Simulation summary

Formula & Space group & Functional & Calculated E$_{g}$ [eV] \\
\hline
Y$_{2}$P$_{4}$O$_{13}$ & C222$_{1}$ & DFT (r2SCAN) & 6.4 \\